First-principles data

Q: What does DFT (PBEsol) give for N<sub>8</sub>Si<sub>3</sub>Zr<sub>3</sub> (No. 166)?
A: The lowest ω<sub>opt</sub>(Γ) (< 0 if imaginary) is 119.5 1/cm.

Task: estimate the DFT (PBEsol) result for CdSTe<sub>3</sub>Zn<sub>3</sub> (No. 160).
Answer: lowest ω<sub>opt</sub>(Γ) (< 0 if imaginary) 46.46 1/cm

Q: What does r²SCAN+D3(BJ) give for Cl<sub>2</sub>Mg (No. 186)?
A: The lowest ω<sub>opt</sub>(Γ) (< 0 if imaginary) is 31.11 1/cm, the orientation-averaged phonon thermal conductivity at 300 K is 7.305 W m-1 K-1, the lattice thermal conductivity perpendicular to the c axis at 300 K is 10.43 W m-1 K-1 and the directionally averaged lattice thermal conductivity at 300 K without isotope scattering is 7.487 W m-1 K-1.

Task: estimate the r²SCAN+D3(BJ) result for CN2OS2 (P212121).
Answer: lowest ω<sub>opt</sub>(Γ) (< 0 if imaginary) 43.57 1/cm